Computed values

Task: estimate the r2SCAN result for tetragonal Mn3FeCo4 (P4/mmm).
Answer: permittivity at 633 nm (ε1) 7.0 and permittivity at 633 nm (ε2) 22

Task: estimate the r2SCAN result for trigonal Pt4Cu7Au (P-3m1).
Answer: permittivity at 633 nm (ε1) -14 and permittivity at 633 nm (ε2) 15

Task: estimate the r2SCAN result for monoclinic Ti3Pt4Zn2 (C2/m).
Answer: permittivity at 633 nm (ε1) 0.65 and permittivity at 633 nm (ε2) 20

Task: estimate the r2SCAN result for tetragonal Mg7Au2Sn (I4/mmm).
Answer: permittivity at 633 nm (ε1) -2.4 and permittivity at 633 nm (ε2) 26

Q: What does r2SCAN give for CsCl-type YIn?
A: The permittivity at 633 nm (ε1) is -3.9 and the permittivity at 633 nm (ε2) is 26.

Q: What does r2SCAN give for monoclinic Y2Rh2In (C2/c)?
A: The permittivity at 633 nm (ε1) is -0.11 and the permittivity at 633 nm (ε2) is 17.

Task: estimate the r2SCAN+rVV10 result for trigonal Pt2BiTe (P-3m1).
Answer: permittivity at 633 nm (ε1) -7.5 and permittivity at 633 nm (ε2) 28

Q: What does r2SCAN give for hexagonal Sr2AgAuP2 (P-6m2)?
A: The permittivity at 633 nm (ε1) is 15 and the permittivity at 633 nm (ε2) is 4.5.

Q: What does r2SCAN give for orthorhombic MgRuSi (Fmmm)?
A: The permittivity at 633 nm (ε1) is 7.9 and the permittivity at 633 nm (ε2) is 8.5.

Q: What does r2SCAN give for CoPd3Al6 (P3m1)?
A: The permittivity at 633 nm (ε1) is 0.41 and the permittivity at 633 nm (ε2) is 13.

Q: What does r2SCAN give for cubic SrScIr4 (F-43m)?
A: The permittivity at 633 nm (ε1) is -12 and the permittivity at 633 nm (ε2) is 42.

Q: What does r2SCAN give for monoclinic LaMg3Pd2 (C2/m)?
A: The permittivity at 633 nm (ε1) is -12 and the permittivity at 633 nm (ε2) is 11.

Task: estimate the r2SCAN result for cubic WCr3 (Fm-3m).
Answer: permittivity at 633 nm (ε1) 19 and permittivity at 633 nm (ε2) 41

Q: What does r2SCAN give for tetragonal Mg3Au13 (P4mm)?
A: The permittivity at 633 nm (ε1) is -14 and the permittivity at 633 nm (ε2) is 5.3.

Q: What does r2SCAN+rVV10 give for tetragonal Ba2PtAuN (P4/mmm)?
A: The permittivity at 633 nm (ε1) is -3.3 and the permittivity at 633 nm (ε2) is 5.2.

Q: What does r2SCAN give for hexagonal LaRhCu (P-6m2)?
A: The permittivity at 633 nm (ε1) is 3.3 and the permittivity at 633 nm (ε2) is 27.

Task: estimate the r2SCAN result for Mg2CuZn3 (R-3m).
Answer: permittivity at 633 nm (ε1) -21 and permittivity at 633 nm (ε2) 31

Task: estimate the r2SCAN result for hexagonal Y3Pt2ZnIn3 (P-62m).
Answer: permittivity at 633 nm (ε1) -6.2 and permittivity at 633 nm (ε2) 21

Q: What does r2SCAN give for HfZrAg2Ge4 (P4mm)?
A: The permittivity at 633 nm (ε1) is -2.2 and the permittivity at 633 nm (ε2) is 29.

Q: What does r2SCAN give for tetragonal La2RhCu3As4 (P-4m2)?
A: The permittivity at 633 nm (ε1) is 2.8 and the permittivity at 633 nm (ε2) is 17.

Q: What does r2SCAN give for hexagonal Y3Mg3Pt2Al (P-62m)?
A: The permittivity at 633 nm (ε1) is -7.0 and the permittivity at 633 nm (ε2) is 18.

Task: estimate the r2SCAN result for orthorhombic Pd5Cu3 (Fmmm).
Answer: permittivity at 633 nm (ε1) -12 and permittivity at 633 nm (ε2) 18

Q: What does r2SCAN give for tetragonal ScMn2Ge2 (I4/mmm)?
A: The permittivity at 633 nm (ε1) is 5.0 and the permittivity at 633 nm (ε2) is 17.

Q: What does r2SCAN give for NbZnGa (P4/nmm)?
A: The permittivity at 633 nm (ε1) is 7.0 and the permittivity at 633 nm (ε2) is 21.